Calculated properties

Q: What does one-shot HSE06 on r2SCAN+rVV10 orbitals and geometries give for a polar o-phase (Pca21) Hf0.5Zr0.5O2 (011) film with 6 layers of metal ions and vacuum on both sides (P ∥ c, alternating Hf/Zr planes, 1 × (OH⁻ on the P+ face, H⁺ on the P− face) adsorbed per 37 Å²) (remark: not checked against measurements; sensitive to the arrangement of H; the k-mesh can miss a band edge)?
A: The bulk-based EA of the positively polarized surface is 2.25 eV and the electron affinity from the bulk CBM at the negative polar surface is 1.15 eV.